First-principles data

Q: What does DFT-PBEsol give for a neutral missing Cl atom (VCl) (site 1 of 2) in K$_{2}$TlSbCl$_{6}$ in R3, No. 146 (30-atom cell, from the pure elements)?
A: The formation energy is 2.83 eV.

Q: What does WC give for a neutral missing Cu atom (VCu) (next to 5 Ag and 7 Cu) in Ag$_{3}$Cu$_{4}$ in P1, No. 1 (35-atom cell, Cu-rich) (remark: doubtful: it includes the strain energy of another functional's geometry)?
A: The formation energy is 1.18 eV.

Q: What does hybrid DFT (HSE06) give for a neutral missing Rh atom (VRh) in Rh$_{6}$BSn$_{4}$ in P6$_{3}$/mmc, No. 194 (44-atom cell, from the pure elements) (remark: doubtful: it includes the strain energy of another functional's geometry)?
A: The formation energy is 1.83 eV.

Q: What does SCAN+rVV10 give for a neutral Bi vacancy in Pd3AuBi2Sb6 in R-3 (48-atom cell, from the pure elements) (remark: doubtful: it includes the strain energy of another functional's geometry)?
A: The formation energy is 1.69 eV.

Q: What does optB86b-vdW give for a neutral missing Ge atom (VGe) in Ti$_{6}$GeSi$_{2}$ in P31m, No. 157 (54-atom cell, from the pure elements) (remark: doubtful: it includes the strain energy of another functional's geometry)?
A: The formation energy is 2.59 eV.

Q: What does DFT (LDA) give for a neutral missing Ga atom (VGa) (site 3 of 3) in Ga$_{2}$Al$_{2}$PAs$_{3}$ in Cm, No. 8 (32-atom cell, from the pure elements) (remark: doubtful: it includes the strain energy of another functional's geometry)?
A: The formation energy is 3.97 eV.

Q: What does vdW-DF3-opt2 give for a neutral Nb vacancy (site 1 of 4) in Zr3Nb4N7 in Cm (42-atom cell, from the pure elements) (remark: doubtful: it includes the strain energy of another functional's geometry)?
A: The formation energy is 1.15 eV.

Q: What does DFT-PBEsol give for a neutral missing W atom (VW) in NbWRuCo$_{5}$ in Pmm2, No. 25 (32-atom cell, from the pure elements)?
A: The formation energy is 3.66 eV.

Task: estimate the DFT-PBEsol result for a neutral Pd antisite on the Au site (PdAu) in CrPdAu$_{2}$ in P4/mmm, No. 123 (32-atom cell, from the pure elements).
Answer: formation energy -0.23 eV

Q: What does OFR2 give for neutral O in an interstitial position (O$_{\mathrm{i}}$) in VNi$_{14}$Ge in P4/mmm, No. 123 (32-atom cell, from the pure elements) (remark: doubtful: it includes the strain energy of another functional's geometry)?
A: The formation energy is 0.02 eV.

Q: What does SevenNet-0 (machine-learned potential) give for a neutral missing S atom (VS) (site 4 of 7) in Nb$_{3}$MoS$_{7}$Se in R3m, No. 160 (36-atom cell, from the pure elements) (remark: doubtful: it includes the strain energy of another functional's geometry)?
A: The formation energy is 2.48 eV.

Q: What does hybrid DFT (HSE06) give for a neutral missing Ge atom (VGe) in BaAlGe in P6$_{3}$/mmc, No. 194 (48-atom cell, from the pure elements) (remark: doubtful: it includes the strain energy of another functional's geometry)?
A: The formation energy is 2.58 eV.

Q: What does DFT (r2SCAN) give for a neutral missing O atom (VO) (site 3 of 3) in nickel metasilicate in C2/c, No. 15 (40-atom cell, from the pure elements)?
A: The formation energy is 5.73 eV.

Q: What does DFT-PBEsol give for a neutral C vacancy (site 1 of 2) in Zr6C3O2 in C2/m (33-atom cell, from the pure elements)?
A: The formation energy is 2.79 eV.

Q: What does hybrid DFT (HSE06) give for a neutral missing Al atom (VAl) (site 2 of 3) in Ti$_{2}$Cu$_{3}$Al$_{3}$ in Pmmm, No. 47 (32-atom cell, from the pure elements) (remark: doubtful: it includes the strain energy of another functional's geometry)?
A: The formation energy is 2.53 eV.

Q: What does DFT (r2SCAN) give for a neutral Sr vacancy in SrPd2Au4 in I4/mmm (28-atom cell, from the pure elements)?
A: The formation energy is 3.89 eV.

Q: What does DFT (r2SCAN) give for a neutral Al vacancy (next to 1 As and 3 P) in In2AlP2As in Cm (36-atom cell, from the pure elements)?
A: The formation energy is 4.05 eV.

Q: What does DFT-PBEsol give for a neutral Cr vacancy in Mo3Cr in Pm-3n (32-atom cell, Mo-rich)?
A: The formation energy is 3.26 eV.

Task: estimate the DFT-PBEsol result for a neutral Ga antisite on the Rh site (GaRh) in Ir$_{2}$RhGa$_{4}$ in I4/mmm, No. 139 (28-atom cell, from the pure elements).
Answer: formation energy 2.28 eV

Q: What does DFT (r2SCAN) give for neutral O in an interstitial position (O$_{\mathrm{i}}$) in K$_{2}$CdAsH in P2$_{1}$/m, No. 11 (30-atom cell, from the pure elements)?
A: The formation energy is -3.45 eV.

Task: estimate the DFT (LDA) result for a neutral missing Sn atom (VSn) (site 2 of 2) in ordered Sn$_{0.2}$Ge$_{0.4}$Si$_{0.4}$ in Imm2, No. 44 (30-atom cell, from the pure elements) (remark: doubtful: it includes the strain energy of another functional's geometry).
Answer: formation energy 3.11 eV

Task: estimate the hybrid DFT (HSE06) result for a neutral Co antisite on the Mg site (CoMg) in MgCo in Fd$\bar{3}$m, No. 227 (24-atom cell, Co-rich) (remark: doubtful: it includes the strain energy of another functional's geometry).
Answer: formation energy -0.58 eV

Q: What does DFT (r2SCAN) give for a neutral missing Zr atom (VZr) (site 2 of 2) in Zr$_{4}$SnC$_{2}$Se in P$\bar{6}$m2, No. 187 (32-atom cell, from the pure elements) (remark: doubtful)?
A: The formation energy is 4.43 eV.

Task: estimate the DFT-PBEsol result for a neutral Rh antisite on the Au site (RhAu) in YRhAu$_{2}$ in P4/mmm, No. 123 (32-atom cell, from the pure elements).
Answer: formation energy -0.13 eV

Task: estimate the MACE-MPA-0 (machine-learned potential) result for a neutral Rh antisite on the Al site (RhAl) (site 1 of 2) in RhNiAl$_{2}$ in P4/mmm, No. 123 (24-atom cell, from the pure elements).
Answer: formation energy 1.83 eV

Task: estimate the hybrid DFT (HSE06) result for a neutral missing In atom (VIn) (site 5 of 7) in In$_{7}$GaAsSb$_{7}$ in P1, No. 1 (48-atom cell, from the pure elements) (remark: doubtful: it includes the strain energy of another functional's geometry).
Answer: formation energy 3.58 eV

Task: estimate the DFT-PBEsol result for a neutral missing Sc atom (VSc) in YScHf$_{2}$P$_{4}$ in P2/m, No. 10 (32-atom cell, from the pure elements).
Answer: formation energy 3.91 eV

Task: estimate the DFT-PBEsol result for a neutral P antisite on the Co site (PCo) in CoRuP$_{2}$ in P2$_{1}$/m, No. 11 (32-atom cell, from the pure elements).
Answer: formation energy 2.84 eV

Q: What does hybrid DFT (HSE06) give for a neutral missing Pd atom (VPd) (site 3 of 3) in Sr$_{2}$Pd$_{4}$GeAs$_{3}$ in P$\bar{4}$m2, No. 115 (30-atom cell, from the pure elements) (remark: doubtful: it includes the strain energy of another functional's geometry)?
A: The formation energy is 1.69 eV.

Task: estimate the DFT-PBEsol result for a neutral missing Nb atom (VNb) in ordered Ta$_{0.5}$Nb$_{0.5}$N in P$\bar{3}$m1, No. 164 (36-atom cell, from the pure elements).
Answer: formation energy 3.20 eV

Q: What does hybrid DFT (HSE06) give for a neutral Pd antisite on the Pt site (PdPt) (site 2 of 5) in MnPt$_{14}$Pd in P4/mmm, No. 123 (32-atom cell, from the pure elements) (remark: doubtful: it includes the strain energy of another functional's geometry)?
A: The formation energy is -0.27 eV.

Task: estimate the r2SCAN+SOC result for a neutral missing Pd atom (Va$_{\mathrm{Pd}}$) in V$_{2}$Pd$_{2}$C in R$\bar{3}$m, No. 166 (35-atom cell, from the pure elements) (remark: doubtful: it includes the strain energy of another functional's geometry).
Answer: formation energy 2.11 eV